Task: estimate the GFN1-xTB (tight binding) result for InGa3Al2P6 (Pm, no. 6).
Answer: bulk modulus 71 GPa

Q: What does DFT (PBEsol) give for Zn3CS (P3m1, no. 156)?
A: The formation energy is 0.23 eV per atom.

Task: estimate the DFT (PBE) result for Sr2IrNiO6 (I4/m, no. 87) (under an applied pressure of 16 GPa) (remark: doubtful).
Answer: density of states at the Fermi level 0.323 states/eV per atom, spin polarisation near the Fermi level 24.24 % and largest spin moment on one atom 1.555 μB

Q: What does DFT (PBE) give for ordered PbZr0.5Hf0.5O3 (P4/mmm, no. 123)?
A: The calculated band gap is 2.36 eV.